First-principles data

Formula & Space group & System & Theory & Remark & Result \\
\hline
MoTi3Si2Ge2 & Pmm2 & - & PET-OMAD-S (machine-learned potential) & without LO-TO splitting & maximum zone-center phonon frequency (no LO-TO splitting) 404 cm^-1 \\
MnV2O6 (manganese(II) metavanadate) & C2/m & on the lattice of CoV2O6 & PBEsol & - & magnetization M 0.56 μB/atom \\
ZrCuSi2 & P4/nmm & -1% biaxial strain in the (001) plane & PBEsol & - & V/N 15.0 Å3/atom \\
HfWO5 & Pmc21 & - & PET-OMat-S (machine-learned potential) & without LO-TO splitting & maximum zone-center phonon frequency (no LO-TO splitting) 968 cm^-1 \\